Computed values

compound, symmetry, case, functional, substitution energy E_sub [eV]
BiSrLi, "Pnma, no. 62", "Ca_{Sr} defect, 1 out of 8", HSE06, 0.17